Calculated properties

crystal; space group; case; experimental value; theory; remark; result
Al₂GaN₃; P-3m1; (11-20)-oriented surface, 8.7 Å thick; -; HSE06@PBE; -; EA 3.81 eV
GaAs; -; neutral interstitial H, supercell size: 32 atoms; undoped GaAs (zincblende, F-43m): band gap 1.43 eV; HSE06; doubtful: a missing or small moment may come from starting with too little spin, or none; computed max. energy gap near E_F 1.018 eV
B2 CaCd; Pm-3m; (110) surface, 16.0 Å film; -; RPBE; doubtful: it includes the strain energy of another functional's geometry; surface energy γ 0.68 J/m²
β-Ga₂O₃; C2/m; (100)-oriented surface, 17.9 Å thick; -; PBE0@PBE; -; valence band maximum below the vacuum level 8.78 eV
YSc4N5; Immm; (010) surface, 4.6 Å film; -; revTPSS; -; computed E_g 0.53 eV
TlCsClI; P4mm; (110)-oriented surface, 10.3 Å thick; -; r²SCAN; -; surface energy γ 0.09 J/m²
NiPdSi; P31m; -; -; r²SCAN; -; near-Fermi-level density of states (DOS, window half-width ≈ 0.4 eV) 0.229 states/eV per atom
PdNiGeSi; Pmn21; -; -; PBEsol; -; formation energy from the elements -0.48 eV atom⁻¹
ordered PbS₀.₅Se₀.₅; P4/mmm; (110)-oriented surface, 12.0 Å thick; -; PW91; -; EA 3.45 eV
SnZr₂HfO₈; P-42m; -; -; SevenNet-0 (machine-learned potential); -; "C11 166.3 GPa; C12 272.4 GPa; C13 128.3 GPa; C33 418.1 GPa; C44 -29.07 GPa; highest Γ-point phonon frequency of the simulation cell 681.3 cm⁻¹"
RuTiO₄; Cmmm; (010)-oriented surface, 6.6 Å thick; -; r²SCAN; -; valence band maximum below the vacuum level 5.74 eV
In₃NP₂; Pm; N-site Ge (site 2 of 2), 1 out of 4; -; MACE-MPA-0+D3(BJ) (machine-learned potential); -; substitution energy E_sub 0.53 eV
ordered Hf₀.₅Zr₀.₅O₂; P-4m2; neutral Zr monovacancy, 24-atom cell, chemical potentials of the pure elements; -; PBEsol; -; E_form 16.47 eV
beta-Ge₃N₄; P6₃/m; neutral Ge monovacancy, 28-atom cell, N-rich growth conditions; -; SevenNet-l3i5 (machine-learned potential); -; E_form 8.93 eV
alpha-quartz SiO2; P3221; N substituting for O, 16.7% N; -; PBEsol; doubtful; relative change in volume per atom 2.492 %
BP; -; free-standing 2D crystal; -; HSE06; -; computed E_g 1.40 eV
InAlO₃; R3c; -; -; PBE; -; electron effective mass m* 0.30 m_0
cubic TaC; -; -; -; PBE; -; "near-Fermi-level density of states (DOS, window half-width ≈ 0.2 eV) 0.308 states/eV per atom; Fermi-surface average of v_F 9.843 10⁵ m/s"
ordered Sn₀.₂₅Si₀.₂₅Ge₀.₅; R3m; (11-20)-oriented surface, slab thickness 6.3 Å, H-passivated; -; PBE; -; computed E_g 1.21 eV
BeGeAs₂; R3m; -; -; PET-MAD-S 1.6 (machine-learned potential); -; C44 44.15 GPa
WTa2; Fmmm; (010) surface, 11.5 Å film; -; PET-OMAD-S (machine-learned potential); -; surface energy γ 2.80 J/m²
Cu; -; (111)-oriented surface, 8.3 Å thick; -; RPBE; -; near-Fermi-level density of states (DOS, window half-width ≈ 0.2 eV) 0.329 states/eV per atom
Ni₃FeB₄; Pm; -; -; PET-OMat-S (machine-learned potential); -; "Hill shear modulus 116.9 GPa; E_VRH 305.4 GPa; highest Γ-point phonon frequency of the simulation cell 762.4 cm⁻¹; E_mix (ref. FeB and NiB, both Pnma) -13.41 meV atom⁻¹"
CoPd2Ni; Pmm2; (110) surface, 8.5 Å film; -; r²SCAN; -; WF 4.92 eV